Simulation summary

AlGaF6 (space group P312, trigonal) by r²SCAN => enthalpy of formation -3.3 eV/atom
orthorhombic WO2 (space group Pnma) by r²SCAN => enthalpy of formation -2.1 eV/atom; vs experiment: WO2 (P21/c): formation enthalpy = -589.5 kJ/mol, or -2.037 eV/atom (298.15 K)
BeNi2Si (space group Fm-3m, cubic) by GGA-PBEsol => enthalpy of formation -0.6 eV/atom
TaTiNdO6 (space group C2, monoclinic) by r2SCANh => enthalpy of formation -3.5 eV/atom
Mo3TiCs2O12 (space group C2, monoclinic) by r²SCAN => enthalpy of formation -2.4 eV/atom
Ir2B (space group P63/mmc, hexagonal) by r²SCAN => enthalpy of formation -0.2 eV/atom
MgIn4ON4 (space group Cmc21) by r2SCAN+rVV10 => enthalpy of formation -0.6 eV/atom
La2Sr3Te10 (space group I4/mmm, tetragonal) by rev-vdW-DF2 => enthalpy of formation -1.2 eV/atom